First-principles data

Crystal, Symmetry, Case, measured, Functional, Remark, Result
tetragonal spinel LiZnNbO4, -, +0.8% [001] uniaxial strain, -, vdW-DF-cx, -, hole effective mass (harmonic mean over directions) 2.646 m0
WMo3S6Se2, "Cm, No. 8", under 3 GPa, -, r2SCAN+D3(BJ), -, hole effective mass (harmonic mean over directions) 0.668 m0
SnPbSSe, "Pmc21, No. 26", -, -, r2SCAN+rVV10, -, hole effective mass (harmonic mean over directions) 0.467 m0
3C-SiC, -, -, hole mass 0.45 m_e (3C), PBE, -, hole effective mass (harmonic mean over directions) 0.487 m0
ordered Ge0.75Si0.25O2, "C2, No. 5", ε_biax = +1.6% in the (010) plane, -, r²SCAN, -, hole effective mass (harmonic mean over directions) 2.988 m0
ScYAl2O6, "P-3m1, No. 164", -, -, PBEsol, -, hole effective mass (harmonic mean over directions) 1.138 m0; isotropic shear modulus μ (Hill approximation) 94.36 GPa; isotropic Young's modulus in the Voigt–Reuss–Hill (VRH) scheme 243.7 GPa; C11 292.1 GPa; C12 134.6 GPa
SnSi7C8, P3m1, -, -, PBE, -, hole effective mass (harmonic mean over directions) 0.614 m0
Li2TaAsO6, R3, on the lattice of Li2TaNbO6, -, PBEsol, -, hole effective mass (harmonic mean over directions) 5.927 m0
AgAuO, "Cmme, No. 67", -, -, PBE, -, hole effective mass (harmonic mean over directions) 0.304 m0
HfGeO4, "Cmmm, No. 65", +2% biaxial (001) strain at constant perpendicular cell length, -, LDA, -, hole effective mass (harmonic mean over directions) 1.710 m0; E(ε) − E(0) 12.70 meV per atom; direction-averaged in-plane stress σ_ip (positive for tension) 9.518 GPa
InS, -, "sheet, +1.5% uniaxial strain in its plane, at right angles to a shortest lattice vector", -, LDA, doubtful, hole effective mass (harmonic mean over directions) 3.200 m0
Mg3P2, P-3m1, -, -, r2SCAN+D3(BJ), -, hole effective mass (harmonic mean over directions) 0.352 m0; isotropic shear modulus μ (Hill approximation) 33.93 GPa; isotropic Young's modulus in the Voigt–Reuss–Hill (VRH) scheme 87.52 GPa; C11 130.9 GPa; C12 59.48 GPa